Computed values

Compound  Space group  System  Method  Remark  Electron band mass [m_0]
BaSr$_3$O$_4$  Pm-3m  -  DFT-PBE  -  0.52
In$_2$Sc$_3$N$_5$  C2/m  -  DFT-PBEsol  -  0.51
vacancy-ordered double perovskite rubidium hexachloropalladate(IV)  -  -  DFT (LDA)  -  0.51
Bi$_3$SbTe$_6$  Cm  two-dimensional crystal, 2-layer slab  r²SCAN+D4  -  0.10
Janus SnSSe  -  two-dimensional crystal, 2-layer slab  PBE+D3(BJ)  -  0.34
4H-gallium(II) selenide  -  two-dimensional crystal, 3-layer slab  DFT (LDA)  -  0.12
Mg$_2$PCl  P-6m2  -  DFT-PBE  -  0.30
MgZn5Al4N8  C2  -  DFT-r2SCAN  -  0.29
CrOCl  Pmmn  sheet, 1 layer  r²SCAN+rVV10  -  1.21
3R-MoSe2  R3m  sheet, 4 layers  DFT-r2SCAN  -  0.65
Ba2PbZn3O6  C2  -  DFT-PBE  -  0.65
CdI2-type hafnium disulphide  -  two-dimensional crystal, 3-layer slab  r²SCAN+D3(BJ)  -  0.47
Li$_2$TaNbO$_6$  R3  -  DFT-PBEsol  doubtful  3.06
diarsenic trisulfide  -  two-dimensional crystal  revTPSS  -  0.87
LuScGe$_2$O$_7$  C2  -  vdW-DF  -  0.49
KNaPdH4  I-4m2  -  DFT-r2SCAN  -  0.64
Li6SbAs  Amm2  -  DFT-PBEsol  -  0.28
3R-molybdenum(IV) sulfide  -  two-dimensional crystal, 2-layer slab  non-SCC DFTB+LJ (tight binding)  -  0.60
BaPb$_3$S$_2$O$_{10}$  Cm  -  DFT-PBEsol  -  0.84
bulk Janus 3R-MoSSe  -  two-dimensional crystal, 3-layer slab  DFT-r2SCAN  -  0.55
K$_8$ZnHgP$_2$As$_2$  Pm  -  DFT-PBEsol  -  0.26
W$_2$MoS$_3$Se$_3$  Cm  -  optB86b-vdW  doubtful  0.54
InGaSSe  R3m  sheet, 1 layer  PBE+D3(BJ)  -  0.20
GeSb$_2$Se$_2$Te$_2$  R3m  -  DFT-PBEsol  doubtful: the gap is so narrow that the bands may be inverted  0.11
Pb$_2$LaNbS$_5$O  Pmm2  -  DFT-PBE  -  0.39
CdZn$_3$O$_4$  Cm  -  WC  doubtful: the gap is so narrow that the bands may be inverted  0.07
MgZn3Ge2Si2N8  P1  -  PBEsol+D3  -  0.26
Cr$_2$Cl$_3$Br$_3$  -  two-dimensional crystal  DFT-PBE  doubtful  8.71
InGaS$_2$  R3m  two-dimensional crystal, layer number N = 1  PBE+D3(BJ)  -  0.22
Al$_5$Ga$_3$P$_7$Sb  Cm  -  PBE+D3(BJ)  -  0.37
Cu$_2$InAlO$_4$  P-3m1  -  r²SCAN+rVV10  -  0.56
Cd$_4$ZnS$_3$Se$_2$  Cm  -  DFT-PBE  -  0.10